We ran MACE-MPA-0 (machine-learned potential) on GeTi2SnO6 (P4/mmm, #123) and found that its bulk modulus is 169 GPa.
We ran MEAM (force field) on Mn3Co5 (Im-3m, #229) and found that its bulk modulus is 183 GPa.
We ran MACE-MPA-0 (machine-learned potential) on Sb2SC (P6_3/mmc, #194) and found that its bulk modulus is 96 GPa.
When TiRh2CuAl8 (Cmmm, #65) is calculated with PET-OMAD-S (machine-learned potential), the bulk modulus is 107 GPa.
When Ga4TeSeS2 (P3m1) is calculated with PET-OMAD-S+D3(BJ) (machine-learned potential), the bulk modulus is 38 GPa.
When CdHg2Te3 (Cm, #8) is calculated with Stillinger-Weber (force field), the bulk modulus is 42 GPa.
We ran DFT (LDA) on SnGe (P6_3mc, #186) and found that its bulk modulus is 57 GPa.
When Au (Fm-3m) is measured, the bulk modulus is 173.2 GPa (fcc, 293 K). We ran MACE-MPA-0 (machine-learned potential) on Au (Fm-3m) and found that its bulk modulus is 135 GPa.